## LaPt4Si in Cmcm, orthorhombic
DFT (r2SCAN) results
D(E_F) with spin-orbit interaction: 0.35 per eV per atom
cohesive energy E_c including the spin-orbit interaction: 5.76 eV atom⁻¹

## LiPuOSe in P4/nmm, tetragonal
DFT (r2SCAN) results
unsigned quadrupole coupling constant (QCC) of O: 0.547 MHz
highest zero-field quadrupole resonance frequency of the O nuclei: 0.151 MHz
principal EFG component V_zz at the Se site: -1.13 ×10²¹ V/m²
EFG asymmetry parameter η at the Se site: 0.60

## Mg9GaSn2 in P4/mmm, tetragonal
DFT (r2SCAN) results
elastic shear modulus: 27.5 GPa
E-modulus: 69.1 GPa
Poisson coefficient: 0.26
crystal density: 3.38 g cm⁻³
bulk modulus under hydrostatic loading: 47.1 GPa
universal elastic anisotropy (A_U): 0.08

## Ca3Pd7Zn2 in R-3m, rhombohedral
DFT (r2SCAN) results
formation energy per atom: -0.69 eV atom⁻¹

## K2BaOsO4 in I-4m2, tetragonal
DFT (r2SCAN) results
volume: 17.6 Å3/atom

## Ba8RhPt3 in R-3m
r²SCAN+rVV10 results
real part of the dielectric function at 633 nm: 1.4
imaginary permittivity ε″ at 633 nm: 8.7

## MnIn2I8 in C2/m, monoclinic
r²SCAN+U+rVV10 results
largest spin magnetic moment in an atom-centered sphere: 4.63 Bohr magnetons

## KPbSnCl5 in C2/c
r²SCAN+rVV10 results
energy above hull (E_hull): 89 meV/atom
cohesive energy of the solid: 3.27 eV atom⁻¹
crystal density: 3.49 g cm⁻³
ΔH_f (incl. SOC): -1.470 eV atom⁻¹

## AgInAlSe4 in I-4
r²SCAN+rVV10 results
magnetic moment per atom: 0.08 Bohr magnetons per atom

## GaAlN2 in P3m1, trigonal
DFT (r2SCAN) results
N 2p orbital occupancy per atom: 4.4
band center ε_2p − E_VBM of occupied N states: -2.62 eV

## diaspore-type gallium oxide hydroxide
DFT (r2SCAN) results
principal EFG component V_zz at the Ga site: 2.47 ×10²¹ V/m²
EFG asymmetry parameter η at the Ga site: 0.86
unsigned quadrupole coupling constant (QCC) of Ga: 10.2 MHz
highest zero-field quadrupole resonance frequency of the Ga nuclei: 5.70 MHz
principal EFG component V_zz at the H site: 2.81 ×10²¹ V/m²
EFG asymmetry parameter η at the H site: 0.02

## CaSn4Se6 in P1, triclinic
r²SCAN + SOC results
bandgap (r2SCAN, SOC included): 0.52 eV

## La4NiIn12 in Im-3m, cubic
DFT (r2SCAN) results
formation energy per atom: -0.57 eV atom⁻¹

## Sr5Ca3Co6Fe2O24 in P1, triclinic
r²SCAN+U results
volume: 11.2 Å3/atom

## Ba3InO in Pm-3m, cubic
r²SCAN+rVV10 results
R(450 nm): 38 %
R(550 nm): 37 %
R(633 nm): 38 %
R(650 nm): 39 %

## Cs2PdCl2F2 in Cmmm, orthorhombic
r²SCAN+rVV10 results
average Bader volume of Cs: 34.9 Å³
average Bader volume of Pd: 21.2 Å³
average Bader volume of Cl: 32.1 Å³
average Bader volume of F: 15.2 Å³

## scandium sesquiselenide in Fddd, orthorhombic
GW (G0W0@r²SCAN) results
theoretical direct gap E_g^dir: 2.03 eV
quasiparticle weight at the valence band maximum: 0.77
renormalisation factor Z at the conduction-band minimum: 0.74
theoretical SOC-corrected band gap: 1.88 eV
theoretical spin-orbit-corrected direct band-gap energy: 1.88 eV
observed: band gap = 2.13 eV

## TbRh2Si2 in I4/mmm, tetragonal
DFT (r2SCAN) results
DOS at E_F: 0.43 per eV per atom

## Pb3Zn3(TeO6)(PO4)2 in P321, trigonal
r²SCAN + SOC results
spin splitting ΔE_VB: 14 meV
spin splitting Δ_CB: 1 meV
conduction band spin splitting parameter α_c: 0.08 eV Å

## Cr5O8 in C2/m, monoclinic
hybrid DFT (HSE06) results
theoretical direct gap E_g^dir: 0.70 eV

## Mg8Zn in I4/mmm, tetragonal
DFT (r2SCAN) results
principal EFG component V_zz at the Zn site: -0.54 ×10²¹ V/m²
EFG asymmetry parameter η at the Zn site: 0.00
unsigned quadrupole coupling constant (QCC) of Zn: 1.60 MHz
highest zero-field quadrupole resonance frequency of the Zn nuclei: 0.479 MHz

## TaNb12Sn3 in Pmmm, orthorhombic
DFT (r2SCAN) results
bandwidth of hyperbolic dispersion: 0.00 eV
average imaginary part of the interband relative permittivity (800–2500 nm): 61

## SrMgNi in Immm, orthorhombic
DFT (r2SCAN) results
volume: 25.1 Å3/atom

## Sc2Ni2Rh4B in I4/mmm, tetragonal
DFT (r2SCAN) results
unscreened Drude ħω_p: 4.32 eV
unscreened plasma energy (minimum over polarisation directions): 3.71 eV
energy of the lowest plasmon mode: 10.74 eV
percentage of solar radiation absorbed by an opaque slab: 43 %
visible light transmittance of a 10 nm film: 17 %
bandwidth of hyperbolic dispersion: 0.00 eV

## Zr12Zn3In in P4/mmm, tetragonal
DFT (r2SCAN) results
C_abs/V of a small sphere in water (400–700 nm): 16 μm²/μm³
C_abs/V of a small sphere in water (700–1350 nm): 3.9 μm²/μm³

## CsLiAc2S4 in Cmcm
r²SCAN+rVV10 results
energy separation between the two highest valence bands: 0.00 eV

## Ba3LaAg4 in P4/mmm, tetragonal
DFT (r2SCAN) results
volume: 32.3 Å3/atom

## layered perovskite K2La2Ti3O10
DFT (r2SCAN) results
elastic shear modulus: 60.3 GPa
E-modulus: 154 GPa
Poisson coefficient: 0.28
crystal density: 4.89 g cm⁻³
bulk modulus under hydrostatic loading: 112 GPa
universal elastic anisotropy (A_U): 1.0

## BiI2Br in C2/m, monoclinic
r²SCAN+rVV10 results
energy above hull (E_hull): 8 meV/atom
cohesive energy of the solid: 2.34 eV atom⁻¹
crystal density: 5.50 g cm⁻³
ΔH_f (incl. SOC): -0.523 eV atom⁻¹

## Mg4Ta3NbN8 in R-3m, rhombohedral
DFT (r2SCAN) results
ε_2^inter(3 eV): 6.6
ε_2^inter(5 eV): 2.8

## RbCaZrF7 in Cmcm
r²SCAN shifted to the HSE06 gap results
n (E ∥ a, λ = 589 nm): 1.46
refractive index along the b axis at 589 nm: 1.47
n_c(589 nm): 1.45

## V3(P2O7)2 in P-1, triclinic
r²SCAN+U+rVV10 results
mean Bader effective charge Q_B of V: 1.89 e
mean Bader effective charge Q_B of P: 3.89 e
mean Bader effective charge Q_B of O: -1.52 e